Simulation summary

crystal  space group  case  functional  result
Ir2CoZn  R3m  (11-20) surface, 5.4 Å film  PBEsol  magnetic moment 0.5 μ_B/atom
C1 Mn2 Sc1 Si2 Y1(010)  Cm  t_film = 5.5 Å  HSE06  calculated E_gap 0.0 eV